First-principles data

amorphous InGaZnO4 of low density (5.53 g/cm³), Ga atom (bonded to 5 O; 2.69 Å from the defect) at interstitial H (charge +1; as a hydroxyl; nearest metals Zn at 2.5 Å, In at 2.6 Å, Zn at 2.6 Å, Ga at 2.7 Å and Zn at 2.9 Å) by LAK on r2SCAN geometries (remark: such values missed their lab check; a learned potential made the glass; the structure isn't a minimum in HSE06; includes a lasting rearrangement of the glass) -> ⁷¹Ga quadrupolar coupling constant C_Q 18.8 MHz